Q: What does r²SCAN+rVV10 give for 1L-CaI₂/1L-In2Se3-oct?
A: The binding energy is 9.43 meV/Å², the spacing is 3.69 Å and the interface dipole is -0.0965 eV.

Q: What does r²SCAN+rVV10 give for Pm-3m ScPt3(110) on Fm-3m CaF2(110)?
A: The shortest distance across is 2.30 Å and the interface dipole is 1.56 eV.

Q: What does r²SCAN+rVV10 with HSE06 band edges give for P-3m1 CaMg2Bi2(0001) on F-43m ZnTe(110)?
A: The valence offset (film less substrate) is 0.988 eV and the conduction offset (film less substrate) is -0.475 eV.

Q: What does r²SCAN+rVV10 with HSE06 band edges give for P4/mmm TiAl(101) on F-43m ZnSe(110), fit 2 (remark: this method failed a lab check: a barrier's change between two metals on one substrate)?
A: The electron barrier is 0.363 eV and the hole barrier is 1.98 eV.

Q: What does r²SCAN+rVV10 give for Sb (0001)/orthorhombic perovskite-structured NaTaO₃ (120)?
A: The spacing is 2.51 Å.

Q: What does r²SCAN+rVV10 give for the cubic GaP (110)/orthorhombic BaSiN₂ (010) interface?
A: The work of separation is 0.440 J/m², the shortest distance across is 3.56 Å and the interface dipole is 2.39 eV.

Task: estimate the r²SCAN+rVV10 result for P4/nmm WO3(001) on I4/mmm BaO2(001).
Answer: work of separation 0.344 J/m², shortest distance across 2.73 Å and interface dipole 1.78 eV

Q: What does r²SCAN+rVV10 give for the monoclinic NbSb₂ (001)/tetragonal CdSnP₂ (110) interface (remark: this method failed a lab check: work of separation)?
A: The work of separation is 2.23 J/m².